DFT results

GGA-PBEsol predicts that InAl4AsSb4 [Imm2] (remark: doubtful) has an electron effective mass of 0.07 electron masses.

optB88-vdW predicts that a neutral tantalum vacancy (V_Ta) (site 3 of 3) in monoclinic TiTa3NbC5 [#8] (30-atom cell) has a density of states within about 0.4 eV of the Fermi level of 0.272 states/eV per atom.

TM predicts that the orthorhombic HfPt3Pd4(0 1 0) surface [#71] (6.0 Å film) has a density of states within about 0.2 eV of the Fermi level of 0.990 states/eV per atom.

r2SCAN+rVV10 gives neutral titanium on the tungsten site (Ti_W) in orthorhombic TiWB2 [#38] (28-atom cell) a density of states within about 0.4 eV of the Fermi level of 0.218 states/eV per atom.

M06-HF predicts that tetragonal Y4Cd2MgZnAs4O4 [#121] has a computed band gap of 5.81 eV.

SCAN+rVV10 gives a neutral Al vacancy (site 2 of 5) in Mo2CoAl9 [P1] (36-atom cell, from the pure elements) (remark: doubtful: it includes the strain energy of another functional's geometry) a formation energy of 2.06 eV.

GGA-PBEsol gives a film, in (101) orientation, of RhAu4 (about 10 Å thick ({531} on the underlying cubic axes), with Cu for the outermost Au) a computed band gap of 0.00 eV.

HSE gives a gallium substitutional on boron (Ga_B) in AlB2-type YB2 (1 in 16) (remark: doubtful: it includes the strain energy of another functional's geometry) a substitution energy of 1.19 eV.

HSE predicts that an atomically thin sheet of monoclinic CrAlSe3 [#11] (2 layers) has a computed band gap of 1.63 eV.

DFT-LDA predicts that TlCuMnSe2 [I-4m2] (remark: not the ground state) has a largest spin moment on one atom of 4.187 μB.

PET-OMat-S (machine-learned potential) predicts that As substituting for Bi (site 3 of 3) in Y4SbBi3 [P2/c] (1 in 12) has a substitution energy of -1.10 eV.

rVV10 predicts that an atomically thin sheet of orthorhombic SiS [#36] (4 layers) has a cleavage energy of 0.34 J/m².

r2SCAN+rVV10 gives a bismuth substitutional on tungsten (Bi_W) (site 3 of 3) in monoclinic TaW3S4Se4 [#6] (1 in 6) a density of states within about 0.4 eV of the Fermi level of 0.382 states/eV per atom.

HSE06+D3 gives rhombohedral MgSbSe3 [#148] a volume of 27.0 Å³ per atom.

HSE06+D3 predicts that triclinic GaSe2 [#2] has a lattice constant a of 3.856 Å, a lattice constant b of 5.550 Å, a lattice constant c of 7.854 Å, a density of 4.681 g/cm³, a mean distance to the nearest neighbour of 2.378 Å and a mean spacing of the layers of 5.371 Å.

r2SCAN-L gives orthorhombic SnGeCSi5 [#16] a density of states within about 0.4 eV of the Fermi level of 0.152 states/eV per atom.

PET-OMat-S (machine-learned potential) predicts that tetragonal SrRuZnP [#129] has a volume of 22.5 Å³ per atom.

HSE predicts that an atomically thin sheet of Hf3TiS3Se5 has a computed widest gap near the Fermi level of 1.018 eV and a computed gap between filled and empty levels of 1.018 eV.

TM gives Ga substituting for Zn (site 1 of 2) in Sn3ZnO4 [Amm2] (1 in 4) (remark: doubtful: it includes the strain energy of another functional's geometry) a substitution energy of -0.05 eV.

GGA-PBEsol gives the (11-20) surface of PtCu3 [R-3m] (5.3 Å film) a work function of 4.76 eV.

DFT-LDA gives monoclinic Ti2S3Se [#6] a density of states within about 0.4 eV of the Fermi level of 0.295 states/eV per atom.

HSE predicts that the orthorhombic MgPdAu6(1 1 0) surface [#69] (9.3 Å film) has a work function of 4.90 eV.

GGA-PBEsol predicts that Fe4Co2PtNi9 [Pmmm] has a density of states within about 0.4 eV of the Fermi level of 0.822 states/eV per atom, a spin polarisation near the Fermi level of -53.21 %, a shear modulus (Hill average) of 116.7 GPa, a Young's modulus (Hill average) of 299.6 GPa, a largest spin moment on one atom of 2.862 μB and a Poisson's ratio (Hill average) of 0.283.

HSE03 gives Heusler MnFe2Si (remark: doubtful: the result may owe much to the strain of another method's geometry) a density of states within about 0.4 eV of the Fermi level of 0.680 states/eV per atom, a spin polarisation near the Fermi level of -52.66 % and a largest spin moment on one atom of 2.929 μB.